At the PBEsol on HSE06 geometries level, the model's 18 Si atoms bonded to three Ge and one Si in the Si0.25Ge0.75 in a stack of SiO$_{2}$ film on a relaxed Si$_{0.25}$Ge$_{0.75}$(001) substrate (remark: atoms' shifts narrowly missed their lab check; one small model of the interface; the alloy is an ordered stand-in; the frozen core made Si's shifts 12% too large in test molecules) shows an average initial-state silicon 2p core-level binding energy shift with respect to the mean line position within the Si$_{0.25}$Ge$_{0.75}$ of -0.02 eV, a lowest initial-state Si 2p BE shift with respect to the average line position in the Si$_{0.25}$Ge$_{0.75}$ interior of -0.20 eV and a maximum Si 2p BE shift in the initial-state approximation, referenced to the mean BE inside the Si$_{0.25}$Ge$_{0.75}$ of 0.08 eV.

At the PBEsol on HSE06 geometries level, the model's 12 Si atoms bonded to four Si in the Si0.75Ge0.25 in a stack of SiO2 on Si0.75Ge0.25(001) strained to Si (remark: atoms' shifts narrowly missed their lab check; one small model of the interface; the alloy is an ordered stand-in; the frozen core made Si's shifts 12% too large in test molecules) shows an average initial-state silicon 2p core-level binding energy shift with respect to the mean line position within the Si$_{0.75}$Ge$_{0.25}$ of -0.28 eV, a lowest initial-state Si 2p BE shift with respect to the average line position in the Si$_{0.75}$Ge$_{0.25}$ interior of -0.53 eV and a maximum Si 2p BE shift in the initial-state approximation, referenced to the mean BE inside the Si$_{0.75}$Ge$_{0.25}$ of -0.06 eV.

According to PBEsol on HSE06 geometries, the model's 15 Si atoms bonded to four N in the amorphous Si2N2O in a stack of Si$_{2}$N$_{2}$O/Si(001) interface (remark: atoms' shifts narrowly missed their lab check; one small model of the interface; the frozen core made Si's shifts 12% too large in test molecules; includes this model's interface dipole) has a mean initial-state ΔBE(Si 2p) relative to the Si interior average of 0.99 eV, a minimum Si 2p binding-energy shift in the initial-state approximation, referenced to the mean line inside the silicon of 0.47 eV and a highest Si 2p core-level binding-energy shift without final-state effects, measured from the mean line inside the silicon of 1.37 eV.

According to PBEsol on HSE06 geometries, the model's 11 Si atoms bonded to four O in the amorphous SiO2 on the channel's lower face in a stack of Si(001)/nitrided SiO$_{2}$/HfO$_{2}$ stack (remark: atoms' shifts narrowly missed their lab check; one small model of the interface; the frozen core made Si's shifts 12% too large in test molecules; includes this model's interface dipole) has a mean initial-state ΔBE(Si 2p) relative to the Si interior average of 1.44 eV, a minimum Si 2p binding-energy shift in the initial-state approximation, referenced to the mean line inside the silicon of 0.92 eV and a highest Si 2p core-level binding-energy shift without final-state effects, measured from the mean line inside the silicon of 1.98 eV.

According to PBEsol on HSE06 geometries, the model's 2 Si atoms bonded to three Si and one H in the Si in a stack of Al2O3 on Si(001) (remark: atoms' shifts narrowly missed their lab check; one small model of the interface; the frozen core made Si's shifts 12% too large in test molecules) has a mean initial-state ΔBE(Si 2p) relative to the Si interior average of -0.21 eV, a minimum Si 2p binding-energy shift in the initial-state approximation, referenced to the mean line inside the silicon of -0.25 eV and a highest Si 2p core-level binding-energy shift without final-state effects, measured from the mean line inside the silicon of -0.16 eV.

At the PBEsol on r2SCAN geometries level, the model's 2 Si atoms bonded to two O and two W in the amorphous SiO2 in a stack of metal-insulator-metal stack (amorphous SiO$_{2}$, W(110) electrodes, O excess of 1.8 atoms/nm²) (remark: atoms' shifts narrowly missed their lab check; one small model of the interface; the stack has a lower, rebuilt form; the shift's zero is unsure by a few tenths of an eV; the frozen core made Si's shifts 12% too large in test molecules) shows a site-averaged initial-state Si 2p XPS shift relative to the mean line 3 to 5.5 Å away from the metal in amorphous SiO$_{2}$ of -0.88 eV, a minimum initial-state Si 2p core-level shift relative to the mean line in amorphous SiO$_{2}$ 3 to 5.5 Å from the metal of -1.00 eV and a maximum initial-state Si 2p core-level shift relative to the mean line in amorphous SiO$_{2}$ 3 to 5.5 Å from the metal of -0.76 eV.

At the PBEsol on HSE06 geometries level, the model's 10 Si atoms bonded to four Si in the Si0.5Ge0.5 in a stack of HfO$_{2}$/SiO$_{2}$ on strained Si$_{0.5}$Ge$_{0.5}$(001) with the in-plane lattice constant of Si (remark: atoms' shifts narrowly missed their lab check; one small model of the interface; the alloy is an ordered stand-in; the frozen core made Si's shifts 12% too large in test molecules) shows an average initial-state silicon 2p core-level binding energy shift with respect to the mean line position within the Si$_{0.5}$Ge$_{0.5}$ of -0.12 eV, a lowest initial-state Si 2p BE shift with respect to the average line position in the Si$_{0.5}$Ge$_{0.5}$ interior of -0.39 eV and a maximum Si 2p BE shift in the initial-state approximation, referenced to the mean BE inside the Si$_{0.5}$Ge$_{0.5}$ of -0.02 eV.

According to PBEsol on HSE06 geometries, the model's 11 Si atoms bonded to three C and one O in the 4H-SiC in a stack of SiO$_{2}$ on the {0001} faces of 4H-SiC (structural model 2) (remark: atoms' shifts narrowly missed their lab check; one small model of the interface; the frozen core made Si's shifts 12% too large in test molecules) has a mean initial-state Si 2p binding-energy shift (relative to the mean line inside the 4H-SiC) of 0.22 eV, a lowest initial-state Si 2p binding-energy shift (relative to the mean line inside the 4H-SiC) of -0.04 eV and a highest initial-state Si 2p binding-energy shift (relative to the mean line inside the 4H-SiC) of 0.50 eV.